Crystal	System	Method	Remark	Core-hole screening contribution to the Zr 3d BE shift, referenced to the average over interior sites of defect-free o-Hf0.5Zr0.5O2 [eV]
o-phase Hf0.5Zr0.5O2(100) on an amorphous SiO2 layer	Zr atom (bonded to 6 O at 2.07 to 2.28 Å; 2.2 Å from the defect's centre; 4.0 Å into the orthorhombic Hf0.5Zr0.5O2 from the interface) at an O vacancy (charge +1; spin moment 1 μB; 4.5 Å into the orthorhombic Hf0.5Zr0.5O2 from the interface) in a stack	PBEsol ΔSCF on HSE06 geometries	atoms' shifts narrowly missed their lab check; one small model of the interface; the alloy is an ordered stand-in; includes a move of the unpaired electrons, which photoemission may not show	-0.55